At the PBE0-D3(BJ)//ωB97X-D3(BJ) level, Cl⁻ formation from gaseous NiFCl by electron-induced ion-pair dissociation, leaving NiF⁺ (remark: not checked against measurements) shows a thermochemical threshold energy at 0 K of 9.87 eV. According to LAK on r2SCAN geometries, an H atom (neighbours Zn at 1.76 Å (which has 4 O), Zn at 1.80 Å (4 O); nearest O at 2.29 and 2.41 Å) with the most spin in its sphere at interstitial H (charge 0; as H on metal; nearest metals Zn at 1.8 Å, Zn at 1.8 Å, Zn at 2.4 Å, Zn at 3.0 Å and Zn at 3.1 Å) in amorphous oxide of In and Zn in the atomic ratio 1:3 (remark: a learned potential made the glass; the structure isn't a minimum in HSE06; this form is never the stable one in HSE06) has a net s spin on the atom (in its PAW sphere) of 0.174 electrons. According to ωB97M-V/SMD//B3LYP-D4 with no outer waters, the aqueous half-reaction [RuO2F(OH)2]⁻ + H2O + 2 H⁺ + 2 e⁻ ⇌ [RuF(OH)4(H2O)]⁻ (remark: this method missed its lab check; the method's mean absolute error on like measurements is 0.49 V; a closed shell was kept, though an open one is lower) has a standard reduction potential vs SHE of 1.21 V. According to HSE06 (relaxed in HSE06), H_i in a-In-Ga-Zn-O (In:Ga:Zn = 4:1:1) (averaged over sites) (remark: a learned potential made the glass; not checked against measurements; only 5 of 28 sites gave a value; in r2SCAN it would probably ionise first at most sites; a larger cell would probably lower r2SCAN's barrier at most sites) has a lowest single-hop barrier (charge -1, from H on metal to a hydroxyl) of 1.22 eV. According to r2SCAN-D4//ωB97X-D3(BJ), the dissociative attachment process e + ReI4 → I + ReI3⁻ in the gas phase (remark: not checked against measurements) has a thermochemical threshold energy at 0 K of -0.33 eV. According to r2SCAN-D4//ωB97X-D3(BJ), the appearance of F⁺ from gaseous C2F2 under electron impact (co-products: C2F + 2 e⁻) (parent molecule: difluoroacetylene) has a thermochemical threshold energy at 0 K of 22.73 eV. According to B2GP-PLYP-D3(BJ)//ωB97X-D3(BJ), the formation of the Si⁺/NH⁻ ion pair in electron collisions with free HNSi molecules (parent molecule: iminosilylene) (remark: not checked against measurements) has a thermochemical threshold energy at 0 K of 14.22 eV. According to PBE0-D3(BJ)/SMD//B3LYP-D4, Si–C bond cleavage in the SiC or SiCO cluster model Si(OH)3-CH(SiH3)2 by HF in aqueous solution (associative pathway, 3 additional explicit waters, etchant concentration 1 mol/L) (remark: this method missed its lab check) has a Gibbs energy of the reactant complex relative to the separated reactants (25 °C) of 12.3 kJ/mol, a Gibbs energy of the first transition state relative to the separated reactants (Si-F forms, 25 °C) of 60.4 kJ/mol, a Gibbs energy of the intermediate relative to the separated reactants (adduct, 25 °C) of 52.6 kJ/mol, a Gibbs energy of the second transition state relative to the separated reactants (Si-C breaks and 2 H transfers, 25 °C) of 129.2 kJ/mol and a Gibbs energy of the product complex relative to the separated reactants (25 °C) of -72.3 kJ/mol.